Calculated properties

AlH3(N(CH3)3) adsorbed on Al-terminated θ-CuAl2(001) precovered with 2.2 hfac per nm², 1.83 nm² cell, hfac: hexafluoroacetylacetonate | r²SCAN+rVV10//rev-vdW-DF2 (remark: the same calculation in rev-vdW-DF2 missed its lab check on clean surfaces; the surface itself rearranges; the layer rearranges into a lower form than its reference; the layer has a lower arrangement that the search missed; the search may have missed a lower arrangement of the layer) | adsorption energy E_ads (negative = bound) -2.47 eV
W(110) with an adatom, reaction W(CO)3* → W(CO)3(g) at the added W atom (originally bonded to 4 W), 1.77 nm² cell | r²SCAN+rVV10 (remark: not checked against measurements; a state may be metastable) | desorption energy (E_des) of the etch product 7.69 eV
hydroxylated hexagonal La2O3(0001), with 10.0 OH per nm², surface O atom (bonded to 2 La, and to Al of the adsorbate; accepting an H bond from O; 0.4 Å below the adsorbate-free surface's top heavy atom) beside the adsorbed product of the step O-H* + O-AlMe2* → (O)2AlMe* + CH4 (earlier: AlMe3 monomer binds at O-H and loses Me as CH4), coverage 0.83 per nm² | r²SCAN on r²SCAN+rVV10 geometries (remark: one of several forms of this termination; the surface is metastable, as it has a lower form; the product may have lower forms; a little less sure, as it converged slowly) | Bader charge of O with the core hole (hole charge included) -0.89 e
Ge:V (Fd-3m, 3.12 at.% substitutional, N_V = 1.4×10²¹ cm⁻³), neutral dopants in a periodic supercell, undoped r2SCAN lattice parameters, without SOC, CBM taken at L | TASK on r²SCAN geometries (remark: not checked against measurements; the band edge that is followed isn't the host's outermost in this method) | calculated intrinsic band gap of the host material 0.785 eV
gaseous Co(MeCp)H, name: hydrido(methylcyclopentadienyl)cobalt | binary-encounter-Bethe (BEB) theory on G0W0 levels//ωB97X-D3(BJ) (remark: not checked against measurements) | peak total electron-impact ionisation cross-section 18.1 Å² | electron impact energy at maximum σ_ion 80 eV
a bilayer of ZrSSe (S-Zr-Se from the bottom) on GaSe in AbbA BaC stacking, sites lettered from the bottom, anions in capitals, strained to a common lattice | HSE06 on r²SCAN+rVV10 geometries (remark: not checked against measurements) | valence band edge Ev relative to the upper vacuum level (at fractional position 0.18 along the line from Γ to K) -6.327 eV | fraction of the VBM state localized on layer 1 from the bottom 89 % | fraction of the VBM state localized on layer 2 from the bottom 11 % | energy of the conduction band bottom at M with the top-side vacuum level set to zero -5.023 eV | layer-resolved CBM weight (layer 1, numbered bottom to top) 1 % | layer-resolved CBM weight (layer 2, numbered bottom to top) 99 %
transition state for conversion of SiI3CH3 and HI into SiI4 and CH4 by homogeneous vapor-phase protonolysis, singlet pathway | ωB97X-D3(BJ) | Si-C distance (breaking bond) 2.12 Å | Mayer bond order of the breaking Si–C bond 0.65 | H-I distance (breaking bond) 2.09 Å | Mayer bond order of the breaking H–I bond 0.34 | forming Si–I bond length 2.96 Å | Mayer bond order between the bond-forming Si and I atoms 0.52
Fe(110) slab with an adatom, reaction Fe* + Hhfac(g) → Fe(hfac)* + 0.5 H2(g) at the added Fe atom (originally bonded to 4 Fe), 1.44 nm² slab cell | rev-vdW-DF2//r²SCAN+rVV10 (remark: not checked against measurements) | reaction energy of the ligand's uptake -2.50 eV
4H-SiC(0001), with one OH on each top Si atom, ordered monolayer of the silanetriol C11H27NO3Si (O-H* + R-Si(OH)3 → O-Si(OH)2R* + H2O, R = 11-aminoundecyl) | optB88-vdW on rev-vdW-DF2 geometries (remark: not checked against measurements; on the hexagonally stacked one of this polytype's two terraces; the silanes aren't cross-linked; a small difference, which magnifies errors) | incremental reaction energy per added molecule (3.49 → 4.07 nm⁻², negative if exothermic) -2.1 eV | incremental reaction energy per added molecule (4.07 → 4.88 nm⁻², negative if exothermic) 1.5 eV
rhombohedral LaAlO3 (R-3c), Cu on Al's site, net spin 0 μB at charge +2 and 1 μB at charge +1 | DD-r²SCAN + one-dimensional multiphonon theory with HSE06 coupling (remark: the spin is unsure; a lower electronic state was found; such values missed their lab check badly, and real capture can be far faster) | direct multiphonon hole capture cross-section at 300 K, charge state +1 4.7e-18 cm²
gas-phase reaction W(PF3)5 → W(PF3)4 + PF3 | a collision-limit estimate on r²SCAN-D4//PBE0-D3(BJ) (remark: not checked against measurements) | upper bound on log10(k∞/s⁻¹) at 200 °C -2.8 | upper bound on log10(k∞/s⁻¹) at 300 °C 1.0 | upper bound on log10(k∞/s⁻¹) at 400 °C 3.7
a Ga vacancy near the interface of Si3N4 on the polar faces of Al0.25Ga0.75N, 5.8 Å into the Al0.25Ga0.75N from interface 1, the metal face, (0001), of Al0.25Ga0.75N against Si3N4, at a site bonded to 4 N | HSE06 (remark: one site in one model; the defect moves or rebonds away from this site; this method missed its lab check; includes rebonding) | total mass-weighted displacement, +3/0 11.2 amu^½ Å